{"compound": "TaTiSr₂O₆", "space_group": "P4/mmm, no. 123", "method": "PBE", "electronic DOS in a window of about ±0.4 eV centered on the Fermi energy [states/eV per atom]": 0.205}
{"compound": "SnGe₂N₄", "space_group": "P2₁/m, no. 11", "method": "PET-OMat-S+D3(BJ) (machine-learned potential)", "VRH shear modulus G [GPa]": 61.08, "E_VRH [GPa]": 161.9, "highest Γ-point phonon frequency of the simulation cell [1/cm]": 871.6, "ΔH_mix relative to Sn₃N₄ (P63/m) and Ge₃N₄ (P63/m) [meV atom⁻¹]": 32.94, "VRH Poisson's ratio": 0.325, "theoretical Vickers hardness (Hv, empirical model) [GPa]": 9.224}